Computed values

Crystal	Space group	Case	Method	Remark	Result
GeHf3O8	Cm, #8	-	DFT-PBEsol	-	Hf-site bond length averaged over the 6 nearest neighbours 2.063 Å
FeSe	P4/nmm, #129	+1.5% axial strain in the [110] direction	optB88-vdW	doubtful	density of electronic states g(E) within roughly 0.2 eV on either side of the Fermi level 0.787 states/eV per atom; Fermi-surface average of v_F 2.313 10⁵ m/s; σ_uniaxial (tensile > 0) 2.131 GPa
2H-MoTe2	-	+0.75% (0001) biaxial strain	optB88-vdW	doubtful	average electron effective mass 0.59 m_e
Hf2AgCd	P4mm	+3% biaxial strain in the (001) plane, other dimensions held	PET-OMAD-S (machine-learned potential)	without LO-TO splitting	top zone-centre optical mode 143 cm^-1